DFT results

[r²SCAN] a-In–Ga–Zn–O with cation ratio In:Ga:Zn = 3:2:1, O atom (bonded to 2 In, 1 Ga and 1 Zn; 3.41 Å from the defect) at an O vacancy with one H 2.4 Å away (charge -1; as H on metal; the missing O was bonded to 1 In, 1 Ga and 2 Zn; the metals nearest to the vacant site are In at 1.7 Å, In at 1.9 Å, Ga at 2.5 Å, In at 2.5 Å and In at 3.4 Å) (remark: such values missed their lab check; a learned potential made the glass; it may ionize in a larger cell; metals trap two of the electrons, and in HSE06 such forms are almost never as stable as charge +1): oxygen-17 quadrupolar coupling C_Q = 1.45 MHz, electric-field-gradient (EFG) asymmetry η = 0.43
[r²SCAN] amorphous ternary oxide containing indium and zinc in a mole ratio of 5 to 1, O atom (bonded to 3 In; 2.83 Å from the defect) at interstitial H (charge -1; as a hydroxyl; nearest metals Zn at 2.5 Å, Zn at 2.7 Å, In at 2.8 Å, In at 2.8 Å and In at 2.9 Å) (remark: not checked against measurements; a learned potential made the glass; it may ionize in a larger cell; metals trap two of the electrons, and in HSE06 such forms are almost never as stable as charge +1; without the cell's charged background, about 0.2 eV higher per unit of positive charge; with the core hole its sign may differ): initial-state ΔBE(O 1s) vs. the O mean in the defect-free film = 0.20 eV, initial-state O 1s core-level shift (CLS) from the same atom's binding energy in the pristine structure = -0.08 eV
[LC-ωPBE] Si•(Si₂Ge) dangling bond near the SiO2/Si0.5Ge0.5(001) interface with the Si0.5Ge0.5 held to the Si in-plane lattice, 0.8 Å into the Si0.5Ge0.5 from interface 2, total charge 0, reaction: Si• + NH3 → Si-NH2 + H (remark: one path at one site in one model; the bonds that change differ from those named; the released atom ends up bonded, not free; not checked against measurements): energy of the reaction-path starting point relative to the neutral dangling bond and NH3 at infinite separation = 0.14 eV, TS energy referenced to the separated reactants, neutral dangling bond and gas-phase NH3 = 1.72 eV, FS energy referenced to the separated reactants, neutral dangling bond and gas-phase NH3 = 0.60 eV
[ωB97M-V//r2SCAN+rVV10] H:3C-SiC(001) (2×1 reconstruction), reaction NH3(g) + H* → NH2* + H2(g) (exchange with a surface group; the two bonds swap partners) at a surface Si atom, surface cell area 1.52 nm² (remark: not checked against measurements): ΔE_ads before reaction (negative if bound) = -0.27 eV, reaction energy after desorption of the gaseous product, relative to the separated reactants = -0.33 eV, reaction energy from separated reactants to adsorbed products, before desorption = -0.39 eV, ΔE_des of the gaseous product = 0.06 eV
[HSE] AlN, cobalt at the aluminum position (CoAl), net spin moment: 3 μB for charge -1, 2 μB for charge -2: (2−/−) thermodynamic transition level above the valence band edge = 5.53 eV, (2−/−) thermodynamic transition level below the conduction band edge = 0.06 eV
[r2SCAN+rVV10//rev-vdW-DF2] cleavage of hydrogen from surface-bound PH3, with PH2 and H both staying adsorbed, on Ni2Al3(10-11) terminated by aluminum (remark: not checked against measurements): ΔE of reaction with adsorbates at infinite separation = -1.26 eV
[detailed balance with unit sticking on rev-vdW-DF2] CH3/NiAl(100) (Al-terminated) (remark: this method missed its lab check on binding energies): log10 of the thermal desorption rate constant k_des in s⁻¹ at 200 °C = -12.1, log10 of the thermal desorption rate constant k_des in s⁻¹ at 300 °C = -7.3, log10 of the thermal desorption rate constant k_des in s⁻¹ at 400 °C = -4.0
[GGA-PBEsol] Pd diffusion in bulk Ir (remark: the same calculation in r2SCAN missed its lab check): migration energy of the substitutional palladium–iridium vacancy complex = 2.74 eV
[PBEsol on HSE06 geometries] GaN, pair made of manganese at the gallium position and tin at the gallium position (MnGa–SnGa), charge +1, spin 2, about C1 symmetry, nucleus: Ga with 4 N at 1.92 to 1.96 Å, 3.26 Å from the atom with the most spin: ⁶⁹Ga quadrupole coupling constant = 10.0 MHz, integrated spin magnetization in the atom's Voronoi volume = 0.017 electrons
[RPBE//rev-vdW-DF2] reaction Ru(Me-amd)2(CO)2* → Ru(Me-amd)2(CO)* + CO* on Al-terminated RuAl(100) precovered with 1.9 CH3CH(CH2)CH3 per nm², 1.61 nm² cell, Me-amd: N,N'-dimethylacetamidinate (remark: the saddle has no imaginary mode on a rigid slab; DFT didn't follow the whole path; it binds differently on the clean surface): ΔEa,app (covered − clean), with gas-phase reference states = 0.06 eV
[r2SCAN+rVV10] rock salt GaN with Li on 8.33% of the cation sites and Ta on 8.33% of the cation sites, stress-free, one quasi-random Ga40Li4Ta4N48 cell (remark: not checked against measurements): unit-cell dimension a = 4.239 Å
[r²SCAN] amorphous In2O3, In atom (bonded to 6 O; 2.90 Å from the defect) at interstitial H (charge -1; as a hydroxyl; nearest metals In at 2.4 Å, In at 2.6 Å, In at 2.6 Å, In at 2.9 Å and In at 2.9 Å) (remark: not checked against measurements; a learned potential made the glass; it may ionize in a larger cell; metals trap two of the electrons, and in HSE06 such forms are almost never as stable as charge +1; includes a lasting rearrangement of the glass; without the cell's charged background, about 0.2 eV higher per unit of positive charge; with the core hole its sign may differ): initial-state ΔBE(In 1s) vs. the In mean in the defect-free film = 0.39 eV, initial-state In 1s core-level shift (CLS) from the same atom's binding energy in the pristine structure = 0.12 eV
[r2SCAN+rVV10//rev-vdW-DF2] dissociation of adsorbed SiH3N(CH3)2 into adsorbed SiH2N(CH3)2 and H on the Co-covered, Si-terminated CoSi2(111) surface (5.4 Co nm⁻²), 1.12 nm² surface supercell (remark: the same calculation in rev-vdW-DF2 missed its lab check on clean surfaces' barriers; may include the slab's own magnetism; an adsorbed state may be short-lived; it may split as it lands; no saddle was found on the path; the top lies below the separated reactants or products): maximum energy along the proposed reaction path, relative to the adsorbed reactant = -0.01 eV
[ωB97X-D3(BJ)] TS for gas-phase activation of HCl by IrH(PF3)3 via oxidative addition to form IrH2Cl(PF3)3, on the singlet surface: abs(ν_imag) = 550 1/cm, total Hirshfeld charge of the reactant 1 fragment = 0.04 e
[r2SCAN molecular dynamics] dimerized Si0.5Ge0.5(100) (2×1) with one Cl adsorbed on every dimer atom, one impact of a neutral 15 eV Ar atom, normal incidence at 0 K, aimed 0.1 Å off the highest Si, the path missing an Cl 1.9 Å above the top by 0.64 Å and a top-level Si by 0.10 Å, z measured downward from the host's highest atom, negative above it (remark: one trajectory, not a mean): kinetic energy of the substrate at t = 1.3 fs = 0.00 eV, kinetic energy of the substrate at t = 8.9 fs = 0.00 eV, kinetic energy of the substrate at t = 16.6 fs = 0.02 eV, kinetic energy of the substrate at t = 25 fs = 0.78 eV, kinetic energy of the substrate at t = 29.2 fs = 2.68 eV, kinetic energy of the substrate at t = 40.7 fs = 9.52 eV
[HSE] β-Si3N4, pair made of a silicon-on-nitrogen antisite defect and titanium at the silicon position (SiN–TiSi), charge +2, spin 3/2, on the N site with 3 Si at a mean 1.74 Å, about Cs symmetry, nucleus: N with 3 Si at 1.72 to 1.76 Å, 3.34 Å from the atom with the most spin, mean of 2 alike (remark: the ground state is unsure): p-projected spin magnetization within the atom's PAW sphere = 0.020 electrons
[RPBE] Al substituting for Si at the coincidence interface of tetragonal WSi2(110) with N-terminated TiN(111), one solute atom per 0.71 nm², matched at 4:9 surface cells, rotated by 0.2°, TiN strained by 1.2% and 0.4% (remark: the same calculation in r2SCAN missed its lab check; an idealized interface, with no sites tried inside the TiN; the fracture surfaces are metastable): Δ(2γ_int) per solute atom in the Rice-Wang model, solute on the WSi2 fracture surface (negative = embrittling) = 0.37 eV
[r2SCAN+rVV10] N-substituted m-phase Hf0.5Zr0.5O2 (P21/c) with an anion-site N fraction of 3.12% and a compensating O-vacancy fraction of 1.56%, film constrained in plane to the (111) net of the polar phase, biaxially strained by 0%, own lowest-energy orientation, alloy modeled by one Hf16Zr16O61N2 SQS (remark: not checked against measurements; the monoclinic phase is strongly distorted): minimum pseudocubic lattice parameter = 5.081 Å, middle pseudocubic lattice parameter = 5.178 Å, largest of the three pseudocubic cell lengths = 5.389 Å
[r2SCAN+rVV10//rev-vdW-DF2] reaction C6H6* → cyclo[CCHCHCHCHCH]* + H* on Si/Ti-terminated Ti5Si3(0001) (remark: not checked against measurements; run without spin, with rev-vdW-DF2's change with spin added; the program warned about an electronic state): ΔE of reaction with adsorbates at infinite separation = -0.83 eV
[r2SCAN+rVV10//rev-vdW-DF2] the reaction Cu(hfac)2* + O* → Cu(hfac)* + CF3C(O)2CHC(CF3)O* on Cu(111), hfac: hexafluoroacetylacetonate (remark: this method puts whole depositions too far uphill): ΔE of reaction with adsorbates at infinite separation = -0.22 eV
[LAK on r2SCAN geometries] a-In–Ga–Zn–O with cation ratio In:Ga:Zn = 1:3:2, Zn atom (bonded to 4 O; 2.23 Å from the defect) at an O vacancy (charge +2; the missing O was bonded to 2 In, 1 Ga and 1 Zn; nearest metals Zn at 2.2 Å, In at 2.3 Å, In at 2.3 Å, Ga at 2.9 Å and Ga at 3.2 Å) (remark: such values missed their lab check; a learned potential made the glass): nuclear quadrupole coupling constant C_Q of ⁶⁷Zn = -21.8 MHz
[B2GP-PLYP-D3(BJ)//ωB97X-D3(BJ)] gas-phase dissociative electron attachment e⁻ + PtHMe(cod) → PtMe(cod)⁻ (rearranged) + H, cod: 1,5-cyclooctadiene (remark: not checked against measurements): thermodynamic threshold energy at 0 K = 2.13 eV
[LAK on r2SCAN geometries] a-In–Ga–Zn–O with cation ratio In:Ga:Zn = 2:1:3, O atom (bonded to 2 In, 1 Ga and 1 Zn; to 1 In, 1 Ga and 1 Zn without the defect; 3.89 Å from the defect) at interstitial H (charge -1; as a hydroxyl; nearest metals Zn at 2.4 Å, Zn at 2.5 Å, Ga at 2.5 Å, In at 2.8 Å and Ga at 3.0 Å) (remark: such values missed their lab check; a learned potential made the glass; metals trap two of the electrons, and in HSE06 such forms are almost never as stable as charge +1; includes a lasting rearrangement of the glass): oxygen-17 quadrupolar coupling C_Q = 2.29 MHz
[r2SCAN+rVV10//rev-vdW-DF2] the reaction Hf(N(CH3)2)2(NH2)(Cp)* → Hf(N(CH3)2)2Cp(NH)* + H* on Hf/N-terminated HfN(100) (remark: this method puts whole depositions too far uphill): ΔE of reaction with adsorbates at infinite separation = -0.80 eV
[B3LYP-D4/C-PCM] first transition state in the aqueous cleavage of the Si-N bond of Si(NH2)(OH)2-NH2 (a cluster model of silicon nitride) by F⁻ with NH4⁺, 3 further explicit waters, etchant at 1 mol/L, its parts already together, associative path; at this point: Si-F forms: silicon–nitrogen separation along the bond to the leaving group = 1.734 Å, magnitude of the unstable-mode frequency = 149 1/cm, interatomic distance r(Si-F) for the developing bond = 2.267 Å, angle between the forming bond and the leaving-group bond = 81 deg
[HSE] N_O + H near the interface of amorphous HfO2 on amorphous In3GaZn2O8, 0.5 Å into the a-In3GaZn2O8 from interface 1 (remark: one site in one model; a metastable level; the glass itself may hold the carrier; the passivant doesn't stay bonded at the defect; includes a wider rearrangement of the stack; this method missed its lab check): (+6/+5) charge transition level above the VBM of amorphous In3GaZn2O8 = 1.82 eV
[HISS] Ga vacancy with added 2 H near the interface of Al2O3 on GaN(0001), d = 0.8 Å into GaN, interface 1: Ga-polar GaN(0001)/Al2O3 (remark: one site in one model; the defect moves or rebonds away from this site; includes a wider rearrangement of the stack; not checked against measurements): EB (positive = exothermic binding) from 2 atomic H, same charge +4 on both sides of the reaction = 7.76 eV, EB (positive = exothermic binding) from 2 atomic H, same charge +3 on both sides of the reaction = 7.53 eV, EB (positive = exothermic binding) from 2 atomic H, same charge +2 on both sides of the reaction = 7.88 eV, binding energy vs. 2 free H atoms (bound if > 0), Fermi energy at the valence-band maximum of GaN = 8.57 eV
[HSE] beta-Ga2O3 [C2/m], pair made of sulfur at the oxygen position and interstitial hydrogen (S_O–H_i), O site, CN = 3 (Ga), d_avg = 1.91 Å, M = 0 μB (q = +3), 1 μB (q = +2) (remark: a lower electronic state was found; one charge is never the lowest (negative U); the pair isn't bound at some charges; one vibration describes it poorly; from an extrapolated curve; such barriers missed their lab check, and real ones can be far lower): Eb,n (classical, CC diagram, q = +3 before capture) = 0.00 eV, nonradiative electron capture barrier in the Marcus approximation, charge state +3 before capture = 0.01 eV
[PBEsol on HSE06 geometries] theta-Al2O3, pair made of fluorine at the oxygen position and interstitial hydrogen (F_O–H_i), charge -1, spin 1/2, on the O site with 3 Al at a mean 1.83 Å, about C1 symmetry, nucleus: Al with 3 O at 1.76 to 1.80 Å and 1 F at 1.93 Å, with the most spin (remark: this charge is never the stable one; the isotropic part lacks core polarization): a_iso(²⁷Al) = 613 MHz, b(²⁷Al) = (A∥ − A_iso)/2 = 23.3 MHz
[r²SCAN] m-phase HfO2 (P21/c) containing yttrium at 3.12% and phosphorus at 3.12% of all cations, relaxed lattice parameters and positions (zero stress), one Hf30YPO64 SQS, no configurational averaging: mean strain-clamped static permittivity, electronic plus ionic = 17.4, lowest eigenvalue of the clamped static dielectric tensor = 14.9, median principal value of the static relative permittivity tensor, constant strain = 17.8, largest eigenvalue of the static dielectric tensor at fixed strain = 19.5
[r²SCAN] amorphous In-Ga-Zn oxide (In:Ga:Zn = 1:3:6), In atom (bonded to 6 O; to 5 O without the defect; 2.75 Å from the defect) at interstitial H (charge -1; as a hydroxyl; nearest metals Zn at 2.3 Å, Zn at 2.3 Å, Zn at 2.6 Å, Zn at 2.7 Å and In at 2.8 Å) (remark: not checked against measurements; a learned potential made the glass; metals trap two of the electrons, and in HSE06 such forms are almost never as stable as charge +1; without the cell's charged background, about 0.2 eV higher per unit of positive charge; with the core hole its sign may differ): initial-state ΔBE(In 1s) vs. the In mean in the defect-free film = -0.63 eV, initial-state In 1s core-level shift (CLS) from the same atom's binding energy in the pristine structure = -0.59 eV
[RPBE//rev-vdW-DF2] reaction TiI4(g) + 4 SiH2Cl2(g) → TiSi2(s) + SiCl2(g) + SiI2(g) + 6 HCl(g) + 2 HI(g) (remark: this method missed its lab check, putting depositions too far uphill): electronic reaction energy ΔEr = 8.39 eV, Gibbs reaction energy at 200 °C, all gases at 1 bar each = 4.99 eV, Gibbs reaction energy at 300 °C, all gases at 1 bar each = 4.35 eV, Gibbs reaction energy at 400 °C, all gases at 1 bar each = 3.70 eV